Computed values

- aluminum oxide (R-3c), corundum-type, hydrostatic tensile loading: r2SCAN d(Al–O) of the most stretched bond at mean linear strain ε = 0% 1.855 Å, d(Al–O) of the most stretched bond at mean linear strain ε = 0.8% 1.870 Å, d(Al–O) of the most stretched bond at mean linear strain ε = 2% 1.893 Å, d(Al–O) of the most stretched bond at mean linear strain ε = 4% 1.931 Å, d(Al–O) of the most stretched bond at mean linear strain ε = 6% 1.968 Å, d(Al–O) of the most stretched bond at mean linear strain ε = 8% 2.007 Å